HISS run on alpha-quartz O₂Si, Se(O), net spin 1 μB at charge -1 and 0 μB at charge -2, in a metastable form at charge -1 (remark: one charge is never the lowest (negative U); such values missed their lab check) finished: structural relaxation energy of the q = -1 state from the atomic positions of the q = -2 state = 1.04 eV, Huang–Rhys factor on the q = -1 potential energy surface, starting from the q = -2 structure = 37, effective phonon frequency ħΩ for charge state -1 in the -1/-2 configuration coordinate diagram = 20 meV, structural relaxation energy of the q = -2 state from the atomic positions of the q = -1 state = 1.10 eV, Huang–Rhys factor on the q = -2 potential energy surface, starting from the q = -1 structure = 39, effective phonon frequency ħΩ for charge state -2 in the -1/-2 configuration coordinate diagram = 21 meV
HISS run on interstitial O near the interface of amorphous Al2O3 on amorphous InGaZnO4, 3.9 Å into the amorphous InGaZnO4 from interface 1, bonded to 1 Ga + 2 O at charge +2, bonded to 1 Ga + 2 In at charge -2 (remark: one site in one model; its depth differs with its charge; the same calculation in HSE06 missed its lab check) finished: +2/+1 CTL referenced to the VBM of amorphous InGaZnO₄ = 1.14 eV, +1/0 CTL referenced to the VBM of amorphous InGaZnO₄ = 1.77 eV
r2SCAN+rVV10 run on amorphous Al2O3 with 7.2 OH per nm², reaction O-H* + MoO2Cl2 → O-MoO2Cl* + HCl at a full inhibitor layer of 1,2-ethanedithiol (bound by ethanedithiol + OH* → C2H5S2* + H2O; 2.7 per nm²), 1.11 nm² cell (remark: one patch of a glass that a learned potential made; the slab has a lower form) finished: Bader net atomic charge of the reacting O at the saddle point = -1.30 e, Bader net atomic charge of the reacting H at the saddle point = 0.47 e, Bader net atomic charge of the reacting Mo at the saddle point = 2.57 e, Bader net atomic charge of the reacting Cl at the saddle point = -0.50 e
PBEsol on r2SCAN+rVV10 geometries run on freestanding (101)-oriented ZrO₂ thin film 8 cation layers thick, cut from the ferroelectric orthorhombic Pca2_1 phase, polar axis c, with 1 H2O taken up on each face per 37 Å² cell (remark: not checked against measurements; includes the effect of the field from its faces' net charge; it may have no barrier to the lower form; only metastable) finished: slab energy in excess of the bulk crystal and free H₂O at 0 K, divided by the total area of both surfaces = 1.005 J m⁻², relative energy (references: bulk monoclinic P21/c and free H₂O, 0 K) = 343.2 meV per cation
r2SCAN + T-matrix and Boltzmann transport run on beta-Ga₂O₃, S(O), threefold (two octahedral Ga neighbors) O site, neutral, averaged over directions (remark: this method missed its lab check) finished: defect concentration at which κ_latt(300 K) is 10% below its defect-free value = 1.5e+20 cm⁻³
r2SCAN+rVV10 run on TaF₅/C54-TiSi₂(001), clean surface, coverage 0.64 per nm², reacted: split into TaF4 (on Si and Ti) and F (on Ti), 1 Ta-F bond opened (remark: not checked against measurements; the thin slab distorts; counts from the monomer, though the vapour can be largely dimers; the surface is metastable, as it has a lower form; other products may be lower) finished: reactive chemisorption energy, gas-phase reference (negative = exothermic) = -3.71 eV
DFT-r2SCAN run on WN in Pm-3m, interstitial Au finished: partial charge on gold from Bader analysis = -0.29 e, Au magnetic moment = 0.0 μB, relaxation volume = 15.1 Å3, nearest Au–N separation = 2.05 Å, nearest Au–W separation = 2.53 Å
r2SCAN+rVV10//rev-vdW-DF2 run on reaction Ru(dmbd)(CO)3* → Ru(dmbd)(CO)2* + CO* on Ru(0001) precovered with 1.3 dmbd per nm², 1.59 nm² cell, dmbd: 2,3-dimethylbutadiene (remark: the same calculation in rev-vdW-DF2 missed its lab check on clean surfaces' barriers) finished: transition-state energy referenced to the vapour-phase reactant = -4.11 eV, change in transition-state energy from the clean surface, with both energies relative to the gas = 0.11 eV
DFT-r2SCAN run on diffusion of the Al vacancy along the coincidence interface of Al-terminated θ-CuAl2(001) with TiN(001), matched at 1:4 surface cells, rotated by 0°, TiN strained by 0.3% and 0.3% (remark: this method missed its lab check; an idealized interface) finished: defect segregation energy, E_seg, from the CuAl₂ bulk to the boundary (negative for attraction) = -0.39 eV
HSE06 on r2SCAN+rVV10 geometries run on parallel-stacked 6-layer WS₂ with an AbA BcB AbA BcB AbA BcB sequence, sites lettered from the bottom, anions in capitals (remark: not checked against measurements) finished: computed Eg = 1.7 eV
r2SCAN on rescaled PBEsol geometries run on hexagonal Co in P6₃/mmc, No. 194, (0001) cleavage through a layer of substitutional Y on Co sites, 4.78 Y per nm² or 1 per 4 primitive cells of the plane, neutral cell, cut between atomic planes 1.98 Å apart (remark: the same calculation in PBEsol missed its lab check) finished: change in relaxed work of separation per Y atom (bulk-to-surface segregation energy, negative if embrittling) = -3.24 eV, relative change in relaxed cleavage energy compared with the pristine crystal = -56.1 %
harmonic transition-state theory on optB88-vdW//rev-vdW-DF2 run on reaction Ni(iPr-dad)* → Ni* + iPr-dad* on Al/Ni-terminated NiAl(110), iPr-dad: 1,4-diisopropyl-1,4-diazabutadiene (remark: the same calculation in rev-vdW-DF2 missed its lab check on barriers; only an estimate, as no saddle converged) finished: log10 of the forward rate coefficient in s⁻¹ at 200 °C = 6.5, log10 of the forward rate coefficient in s⁻¹ at 300 °C = 7.4, log10 of the forward rate coefficient in s⁻¹ at 400 °C = 8.0, log10 of the backward rate constant in site⁻¹ s⁻¹ at 300 °C and unit coverages = 10.4
ωB97M(2)//PBE0-D3(BJ) run on the gas-phase reaction GaH2(NiPr2) → GaH2(NHiPr) + propene (remark: not checked against measurements) finished: ΔH(298 K) of reaction = 66.4 kJ mol⁻¹
DFT-r2SCAN run on Si, (Bi(Si)–Siᵢ) defect complex, charge 0, Cs symmetry, atom: the defect's Si, with 4 Si and 1 Bi as neighbours (remark: further local modes may be missing) finished: Einstein frequency along the stiffest axis (all other atoms fixed) = 380 cm⁻¹, ν̃_E (intermediate-stiffness axis, all other atoms fixed) = 309 cm⁻¹, single-atom vibrational frequency in the softest direction with all other atoms frozen = 291 cm⁻¹, Einstein wavenumber ν̃_E in the stiffest direction with the remaining atoms held fixed (supercell of 64 sites, one k-point) = 379 cm⁻¹
rev-vdW-DF2 run on the reaction CH3CH2C(O)CHCHCHCHCH* + O* → CH3CH2C(O)CHCHCCHCH* + OH* on Mo(110) (remark: this method missed its lab check) finished: activation barrier with respect to the separately adsorbed reactants = 1.37 eV
ωB97X-D3(BJ) run on gaseous SnF4(thf)⁻, doublet, in loosely held pieces, anion of: tetrafluoro(tetrahydrofuran)tin finished: closest Sn-F distance = 1.953 Å, d(Sn–O) = 5.321 Å